Computed values

hexagonal rubidium magnesium chloride (RbMgCl₃) in P6₃/mmc, no. 194
functional: r2SCAN+rVV10
modulus of elasticity in shear: 17 GPa
Young modulus: 42 GPa

Ho8Cr7O28(NO4) in I222
functional: r2SCAN+U
modulus of elasticity in shear: 53 GPa
Young modulus: 141 GPa

Mo3Te4 in R-3
functional: DFT-r2SCAN
modulus of elasticity in shear: 15 GPa
Young modulus: 39 GPa

Zr2Nb3Re in R-3m
functional: DFT-r2SCAN
modulus of elasticity in shear: 53 GPa
Young modulus: 144 GPa

monoclinic Cs₂Th₃Te₆ (cesium thorium telluride) in C2/m, no. 12
functional: DFT-PBEsol
modulus of elasticity in shear: 12 GPa
Young modulus: 31 GPa

Rb3Ag3Bi2 in R-3m
functional: r2SCAN+rVV10
modulus of elasticity in shear: 10 GPa
Young modulus: 25 GPa

tetragonal gamma-lithium metaaluminate
functional: r2SCAN+rVV10
modulus of elasticity in shear: 54 GPa
Young modulus: 137 GPa

rhombohedral PdPtTe₃ (palladium platinum telluride) in R3̄m, no. 166
functional: r2SCAN+rVV10
modulus of elasticity in shear: 34 GPa
Young modulus: 86 GPa

rhombohedral FeRh₄Si₂ (iron rhodium silicide) in R3̄m, no. 166
functional: DFT-r2SCAN
modulus of elasticity in shear: 95 GPa
Young modulus: 250 GPa

monoclinic InSb₂Se₃ in C2/m, no. 12
functional: r2SCAN+rVV10
modulus of elasticity in shear: 7 GPa
Young modulus: 20 GPa

monoclinic CaZn₂Se₃ (calcium zinc selenide) in Cc, no. 9
functional: r2SCAN+rVV10
modulus of elasticity in shear: 12 GPa
Young modulus: 32 GPa

TaW3 in Immm
functional: DFT-r2SCAN
modulus of elasticity in shear: 131 GPa
Young modulus: 342 GPa

tetragonal YTe₂ (yttrium telluride) in P4/nmm, no. 129
functional: r2SCAN+rVV10
modulus of elasticity in shear: 28 GPa
Young modulus: 73 GPa

tetragonal TiRh₄CdIn₂ intermetallic in I4/mmm, no. 139
functional: DFT-r2SCAN
modulus of elasticity in shear: 59 GPa
Young modulus: 161 GPa

monoclinic ordered RhSn₀.₅Ge₀.₅ in P2₁, no. 4
functional: DFT-r2SCAN
modulus of elasticity in shear: 55 GPa
Young modulus: 143 GPa

Cu(IO3)2 in P21
functional: r2SCAN+U
modulus of elasticity in shear: 21 GPa
Young modulus: 52 GPa

InGaN2 in Pmc21
functional: DFT-r2SCAN
modulus of elasticity in shear: 78 GPa
Young modulus: 202 GPa

triclinic Ca₈Nb₇O₃₂As in P1, no. 1
functional: DFT-r2SCAN
modulus of elasticity in shear: 39 GPa
Young modulus: 103 GPa

monoclinic Na₁₅Ba₁₂PtAs₁₆ (sodium barium platinum arsenide) in Cm, no. 8
functional: r2SCAN+rVV10
modulus of elasticity in shear: 24 GPa
Young modulus: 59 GPa

orthorhombic KBaVO₄ (potassium barium vanadium oxide) in Pnma, no. 62
functional: r2SCAN+rVV10
modulus of elasticity in shear: 20 GPa
Young modulus: 53 GPa

orthorhombic CsTb₂Ag₃Se₅ (cesium terbium silver selenide) in Cmcm, no. 63
functional: r2SCAN+rVV10
modulus of elasticity in shear: 23 GPa
Young modulus: 61 GPa

monoclinic Rb₂Hg₃Br₈ (rubidium mercury bromide) in C2/m, no. 12
functional: r2SCAN+rVV10
modulus of elasticity in shear: 5 GPa
Young modulus: 13 GPa

TlCuHf2Se5 in Cmcm
functional: r2SCAN+rVV10
modulus of elasticity in shear: 22 GPa
Young modulus: 55 GPa

Gd3TaO7 in Cmcm
functional: DFT-r2SCAN
modulus of elasticity in shear: 88 GPa
Young modulus: 220 GPa

rhombohedral LiAg₃In intermetallic in R3̄m, no. 166
functional: DFT-r2SCAN
modulus of elasticity in shear: 15 GPa
Young modulus: 42 GPa

TiP-type ZrAs in P63/mmc
functional: DFT-r2SCAN
modulus of elasticity in shear: 71 GPa
Young modulus: 179 GPa

NiAs-type palladium antimonide
functional: DFT-r2SCAN
modulus of elasticity in shear: 34 GPa
Young modulus: 92 GPa

NaScHfO4 in Pmc21
functional: DFT-r2SCAN
modulus of elasticity in shear: 74 GPa
Young modulus: 185 GPa

Ba2LaTaO6 in C2/m
functional: DFT-r2SCAN
modulus of elasticity in shear: 45 GPa
Young modulus: 122 GPa

cubic Ce₃Ni₆Si₂ (cerium nickel silicide) in Im3̄m, no. 229
functional: DFT-r2SCAN
modulus of elasticity in shear: 51 GPa
Young modulus: 132 GPa

tetragonal Sc₄TiCo₅ intermetallic in P4/mmm, no. 123
functional: r2SCAN+rVV10
modulus of elasticity in shear: 73 GPa
Young modulus: 180 GPa

cubic Y₄IrGa₁₂ intermetallic in Im3̄m, no. 229
functional: DFT-r2SCAN
modulus of elasticity in shear: 60 GPa
Young modulus: 148 GPa